Computed values

V on Mo's site in amorphous MoN, mean over sites
functional: PBEsol on r²SCAN geometries
remark: not checked against measurements; a learned potential made the glass; sites were chosen for an easy hop of the host's atom
migration barrier into a neighboring Mo vacancy: 1.10 eV

substitutional Sb on the Mo site in amorphous Mo2C, sample mean, one value per site
functional: RPBE on r²SCAN geometries
remark: not checked against measurements; a learned potential made the glass; only 2 sites gave a value; sites were chosen for an easy hop of the host's atom
migration barrier into a neighboring Mo vacancy: 0.58 eV